Simulation summary

## interstitial W solute atom in hydrogenated amorphous silicon carbonitride SiCN:H (39% H), averaged over the lowest-energy site in each cell
HSE06 on r2SCAN geometries results
remark: not checked against measurements; the glass is a bond-switching model
(1+/2+) defect level above the top of the valence band: 1.09 eV
(0/1+) defect level above the top of the valence band: 1.54 eV

## alpha-Al2O3 (R-3c), Mo on Al's site, net spin 0 μB at charge +3 and 1 μB at charge +2
DFT (r2SCAN) results
remark: this method missed its lab check
(2+/3+) defect level above the top of the valence band: 0.90 eV
(2+/3+) defect level below the bottom of the conduction band: 6.25 eV

## quartz (SiO<sub>2</sub>) (P3<sub>2</sub>21), magnesium–germanium complex (Mg<sub>Si</sub>–Ge<sub>Si</sub>), lowest-energy configuration for each charge state
hybrid DFT (HSE06) results
remark: not checked against measurements
(2−/1−) defect level above the top of the valence band: 3.00 eV
rate of change with pressure of E<sub>T</sub> − E<sub>V</sub> for the (-1/-2) level: 9 meV/GPa
d[E<sub>C</sub> − ε(-1/-2)]/dP: 96 meV/GPa

## Si replacing one Ge atom in isolated 1L puckered GeS
rev-vdW-DF2 results
remark: its spin or shape changed in this method; such values missed their lab check
(1+/2+) defect level above the top of the valence band: -0.28 eV
(1+/2+) defect level below the bottom of the conduction band: 1.93 eV
defect level ε(+2/+1) with respect to the vacuum level: -5.44 eV

## cubic In<sub>2</sub>O<sub>3</sub>, substitutional nitrogen on the oxygen site (N<sub>O</sub>), spin magnetic moments of 0 and 1 μB in charge states +1 and 0, respectively
DFT (r2SCAN) results
remark: one charge is never the lowest (negative U); this method missed its lab check
(0/1+) defect level above the top of the valence band: 0.54 eV
(0/1+) defect level below the bottom of the conduction band: 1.13 eV

## Ga<sub>3</sub>AlP<sub>4</sub> (P-43m), substitutional molybdenum on the gallium site (Mo<sub>Ga</sub>), ordered phase of the alloy
G₀W₀@r2SCAN + r2SCAN relaxation energies results
remark: less sure for a partly filled d or f shell; not converged with the cell's size; not checked against measurements
(1−/0) defect level above the top of the valence band: 1.87 eV

## interstitially incorporated Ag in amorphous Si<sub>3</sub>N<sub>4</sub>, averaged over the lowest-energy site in each cell
PBEsol on r2SCAN geometries results
remark: not checked against measurements; a learned potential made the glass; the guest binds to a flaw of the glass in some cells; a charge between them is left out, as it didn't stay on the guest
(1−/1+) defect level above the top of the valence band: 1.63 eV

## O on Te's site beside O on Te's site in the same plane in free-standing monolayer 2H-MoTe2
r2SCAN+rVV10 results
remark: such values missed their lab check
(2−/1−) defect level above the top of the valence band: 1.80 eV
(2−/1−) defect level below the bottom of the conduction band: -0.63 eV
defect level ε(-1/-2) with respect to the vacuum level: -3.28 eV